DFT results

Compound	System	Method	Remark	Charge state stable for all Fermi levels in the Ge band gap [e]
normal Ge-Ge bond near the interface between Ge(001) and GeO2	1.1 Å into the Ge from interface 1, at a site bonded to 3 Ge + 1 O	TASK	one site in one model; shallow levels aren't counted	0.00
triply Ge-backbonded Ge dangling-bond defect with additional F close to where HfO2 meets the (001) face of germanium	0.6 Å into the Ge from interface 2, the lower (001) face of Ge against HfO2	r²SCAN	one site in one model; shallow levels aren't counted; a lower structure may be missing; the passivant also bonds to other atoms	0.00
triply Ge-backbonded Ge dangling-bond defect with additional H close to where Al2O3 meets the (001) face of germanium	0.3 Å into the Ge from interface 1, the upper (001) face of Ge against Al2O3	HSE	one site in one model; shallow levels aren't counted; a lower structure may be missing	0.00
triply Ge-backbonded Ge dangling-bond defect with additional F close to where SiO2 meets the (001) face of germanium	0.7 Å into the Ge from interface 1	HSE	one site in one model; shallow levels aren't counted; a lower structure may be missing	0.00